Compound  Theory  Shear modulus (Hill average) [GPa]  Young's modulus (Hill average) [GPa]  Elastic constant C11 [GPa]  Elastic constant C12 [GPa]  Elastic constant C44 [GPa]  Poisson's ratio (Hill average)  measured
B1 TlCl  PET-OMAD-S (machine-learned potential)  6.09  16.77  49.90  9.02  1.84  0.377  TlCl (Pm-3m): shear modulus = 9.3 GPa, Young's modulus = 25 GPa, Poisson's ratio = 0.33